First-principles data

Formula & Case & Theory & Remark & Result \\
\hline
elementary step AlHCl2* + * → AlHCl* + Cl* on Ru(0001) & - & r2SCAN+rVV10//rev-vdW-DF2 & the same calculation in rev-vdW-DF2 missed its lab check; the saddle is mainly another motion than the bond's breaking & energy barrier for the surface reaction from the adsorbed initial state 0.07 eV; transition-state energy relative to the gas-phase reactant -3.28 eV \\
CH3NCH2CHN(CH3)CH3* → CH3NCH2CHN(CH2)CH3* + H* on Ni/Si-terminated NiSi(111) & - & r2SCAN+rVV10//rev-vdW-DF2 & the same calculation in rev-vdW-DF2 missed its lab check & energy barrier for the surface reaction from the adsorbed initial state 1.20 eV \\
the reaction Ti(HBr)NBr3* → TiNBr3* + HBr* on N/Ti-terminated TiN(100) & - & r2SCAN+rVV10//rev-vdW-DF2 & the same calculation in rev-vdW-DF2 missed its lab check; freeing the products takes more than this barrier; only an estimate, as no saddle converged; a reactant or product has no intact minimum & energy barrier for the surface reaction from the adsorbed initial state 0.19 eV \\
the reaction SiH3SiH2SiH2* → SiH2SiH2* + SiH3* on Si-terminated C54-TiSi2(111) & - & rev-vdW-DF2 & this method missed its lab check & energy barrier for the surface reaction from the adsorbed initial state 0.35 eV \\
reaction Ru(dmbd)(CO)2* → Ru(CO)2* + dmbd* on Ru/Si-terminated CsCl-type RuSi(110) & dmbd: 2,3-dimethylbutadiene & optB88-vdW//rev-vdW-DF2 & the same calculation in rev-vdW-DF2 missed its lab check; the saddle has no imaginary mode on a rigid slab & energy barrier for the surface reaction from the adsorbed initial state 1.07 eV \\
the reaction SiHBr3* → SiBr3* + H* on Si-terminated tetragonal MoSi2(112) & - & RPBE//rev-vdW-DF2 & the reactant is unbound in this method, so this means little & energy barrier for the surface reaction from the adsorbed initial state 0.56 eV \\
elementary step CH3CH2C(O)CCCHCHCH* + * → CH3CH2C(O)CCCHCHC* + H* on Mo(321) & - & r2SCAN+rVV10//rev-vdW-DF2 & the same calculation in rev-vdW-DF2 missed its lab check & energy barrier for the surface reaction from the adsorbed initial state 0.55 eV \\
elementary step COOH* + * → COH* + O* on W(110) & - & RPBE//rev-vdW-DF2 & - & energy barrier for the surface reaction from the adsorbed initial state 0.28 eV \\
CH3Cl* → CH3* + Cl* on the Mo/N-terminated β-Mo2N(001) surface & - & optB88-vdW//rev-vdW-DF2 & the same calculation in rev-vdW-DF2 missed its lab check & energy barrier for the surface reaction from the adsorbed initial state 0.43 eV; transition-state energy relative to the gas-phase reactant -0.38 eV \\
Al(C2H5)Cl* dissociation into AlCl* and C2H5* on the Al/Ir-terminated IrAl(110) surface & - & rev-vdW-DF2 & this method missed its lab check & energy barrier for the surface reaction from the adsorbed initial state 0.60 eV \\
scission of surface-bound RhCl(CO) into surface-bound RhCl and CO on Rh(111) predosed with Cl to 3.0 atoms/nm² & 1.01 nm² of surface per periodic cell & optB88-vdW//rev-vdW-DF2 & the same calculation in rev-vdW-DF2 missed its lab check on clean surfaces' barriers; the saddle has no imaginary mode on a rigid slab & energy barrier for the surface reaction from the adsorbed initial state 0.76 eV; reverse activation barrier from the separately adsorbed products 0.21 eV; ΔΔE_TS (covered − clean, each vs. gas phase) 0.22 eV \\
CH3C(CH3)NH* → CH3C(CH3)N* + H* on Co/Si-terminated CoSi(100) & - & RPBE//rev-vdW-DF2 & - & energy barrier for the surface reaction from the adsorbed initial state 1.01 eV; transition-state energy relative to the gas-phase reactant 0.38 eV \\
the reaction CH3CHCH2* → CH3CCH2* + H* on Al-terminated θ-CuAl2(001) & - & optB88-vdW//rev-vdW-DF2 & the same calculation in rev-vdW-DF2 missed its lab check & energy barrier for the surface reaction from the adsorbed initial state 1.25 eV; transition-state energy relative to the gas-phase reactant 0.10 eV \\
dissociation of adsorbed AlH2Br into adsorbed AlHBr and an adsorbed H atom on Al-terminated γ-TiAl(110) & - & optB88-vdW//rev-vdW-DF2 & the same calculation in rev-vdW-DF2 missed its lab check; a bond is so stretched that an adsorbate may be little more than its pieces & energy barrier for the surface reaction from the adsorbed initial state 0.16 eV \\
elementary step CH3CHCH2* + * → CH2CHCH2* + H* on Co(0001) & - & rev-vdW-DF2 & this method missed its lab check & energy barrier for the surface reaction from the adsorbed initial state 0.53 eV; transition-state energy relative to the gas-phase reactant -0.62 eV \\
CH2NH* → CH2* + NH* on Al-terminated RuAl(100) & - & rev-vdW-DF2 & this method missed its lab check & energy barrier for the surface reaction from the adsorbed initial state 1.42 eV; transition-state energy relative to the gas-phase reactant -0.33 eV \\
the reaction Ir(EtCp)(chd)* → Ir(chd)* + (EtCp)* on Ir(211) & chd: 1,3-cyclohexadiene & rev-vdW-DF2 & this method missed its lab check & energy barrier for the surface reaction from the adsorbed initial state 0.11 eV; transition-state energy relative to the gas-phase reactant -4.86 eV \\
SiH2I2* dissociation to SiHI2* + H* over Si-precovered, Si-terminated CoSi2(111) (16.1 adatoms/nm²) & 1.12 nm² of surface per periodic cell & rev-vdW-DF2 & this method missed its lab check on clean surfaces' barriers & energy barrier for the surface reaction from the adsorbed initial state 0.49 eV; reverse activation barrier from the separately adsorbed products 1.36 eV; transition-state energy relative to the gas-phase reactant -0.02 eV \\
H–I bond cleavage in HI* to form H* and I* on Ni-terminated δ-Ni2Si(100) (axis convention b < a < c) & - & RPBE//rev-vdW-DF2 & the saddle is mainly another motion than the bond's breaking & energy barrier for the surface reaction from the adsorbed initial state 0.08 eV; transition-state energy relative to the gas-phase reactant -0.25 eV \\
H atom transfer from adsorbed CH3CH to the Si-terminated TaSi2(10-12) surface, leaving CH3C* & - & optB88-vdW//rev-vdW-DF2 & the same calculation in rev-vdW-DF2 missed its lab check & energy barrier for the surface reaction from the adsorbed initial state 0.50 eV \\
elementary step Al(N(CH3)2)(ads) → Al(ads) + N(CH3)2(ads) on the mixed Al/Rh-terminated RhAl(110) surface & - & optB88-vdW//rev-vdW-DF2 & the same calculation in rev-vdW-DF2 missed its lab check & energy barrier for the surface reaction from the adsorbed initial state 1.18 eV \\
cleavage of Si(CH3)(OC(CH3)(CHC(CH3)(O))) adsorbed on Cu(111) into surface-bound SiOC(CH3)(CHC(CH3)(O)) and CH3 fragments & - & optB88-vdW//rev-vdW-DF2 & the same calculation in rev-vdW-DF2 missed its lab check & energy barrier for the surface reaction from the adsorbed initial state 1.48 eV \\
CH3NH2* → CH2NH2* + H* on Al/Ni-terminated NiAl(110) & - & r2SCAN+rVV10//rev-vdW-DF2 & the same calculation in rev-vdW-DF2 missed its lab check & energy barrier for the surface reaction from the adsorbed initial state 1.37 eV; transition-state energy relative to the gas-phase reactant 0.18 eV \\
reaction HCN* → CH* + N* on Si-terminated ZrSi2(021) (axes c < a < b) & - & r2SCAN+rVV10//rev-vdW-DF2 & the same calculation in rev-vdW-DF2 missed its lab check & energy barrier for the surface reaction from the adsorbed initial state 1.39 eV; transition-state energy relative to the gas-phase reactant -0.54 eV \\